Simulation summary

Compound & Symmetry & Case & Functional & Remark & Result \\
\hline
Sr2ThLi2S5 & C2/m & - & SG4 & - & K_0 51 GPa \\
GeFBr & Pmn2₁, no. 31 & - & DFT-HSE06 & - & calculated band-gap energy 3.78 eV \\
Al₅P₃Se₃ & Pmm2, no. 25 & - & DFT-r2SCAN & - & average electron effective mass 0.38 m₀ \\
Ti₄Ag & I4/mmm, no. 139 & - & EAM (force field) & - & K_0 98 GPa \\
Mg2ZrO4 & Imma & - & DFT-r2SCAN & - & lowest zone-center optical phonon frequency (negative if imaginary) 96.17 cm^-1; average ε_∞ 3.444; long-wavelength index of refraction (isotropic average) 1.856 \\
YFeB₂O₆ & R3̄, no. 148 & - & DFT-PBEsol & not the ground state & calculated band-gap energy 0.79 eV \\
ordered Sc₀.₆In₀.₂Al₀.₂N & R3m, no. 160 & - & DFT-r2SCAN & - & E_form -1.51 eV atom⁻¹ \\
ScRhGa & P6̄m2, no. 187 & - & DFT-r2SCAN & - & ρ_calc 7.218 g/cm3; ⟨d_NN⟩ 2.646 angstrom; a 4.331 angstrom; c-axis lattice parameter 3.081 angstrom; ⟨d⟩ from the Rh site to its 3 NNs 2.501 angstrom \\
Mg₂AgAlTe₄ & I4̄2m, no. 121 & - & PBEsol+D3(BJ) & - & E_form -0.46 eV atom⁻¹ \\
AlB₃P₂Sb₂ & Cmm2, no. 35 & 12 GPa & DFT-PBEsol & without LO-TO splitting & highest optical phonon frequency at Γ 691 cm^-1 \\
MgIn₄GaO₈ & R3m, no. 160 & - & DFT-HSE06 & - & calculated band-gap energy 0.00 eV \\
CaSc2O4 & Fd-3m & - & BLYP & - & average electron effective mass 0.94 m₀ \\